DFT results

Q: What does DFT-r2SCAN give for Nb1 O6 Zr2 (P-3m1, #164)?
A: The density of states within about 0.2 eV of the Fermi level is 0.667 states/eV per atom.

Q: What does DFT-r2SCAN give for Co2 Pd1 Si6 (P-3m1, #164)?
A: The density of states within about 0.2 eV of the Fermi level is 0.220 states/eV per atom.

Q: What does DFT-PBE give for Zr2Ni (I4/mcm) (at 3 GPa)?
A: The density of states within about 0.2 eV of the Fermi level is 0.994 states/eV per atom.

Task: estimate the DFT-PBEsol result for α-W2C (P-3m1) (+0.8% biaxial strain in the (0001) plane).
Answer: density of states within about 0.2 eV of the Fermi level 0.457 states/eV per atom, mean Fermi velocity 6.933 10⁵ m/s, energy relative to the unstrained cell 2.268 meV/atom and mean in-plane stress, positive in tension 3.418 GPa

Q: What does WC give for As1 B2 N1 (R3m, #160)?
A: The density of states within about 0.2 eV of the Fermi level is 0.054 states/eV per atom.

Q: What does DFT-PBEsol give for Cu1 Ir1 W2 (Pmm2, #25) (using the W2IrPt cell parameters)?
A: The density of states within about 0.2 eV of the Fermi level is 0.692 states/eV per atom and the mean Fermi velocity is 3.837 10⁵ m/s.

Task: estimate the DFT-PBE result for BePbAs2 (R3m).
Answer: density of states within about 0.2 eV of the Fermi level 0.128 states/eV per atom

Q: What does PBE+D3(BJ) give for Ag2 Hg1 (P6/mmm, #191)?
A: The density of states within about 0.2 eV of the Fermi level is 0.299 states/eV per atom and the mean Fermi velocity is 12.40 10⁵ m/s.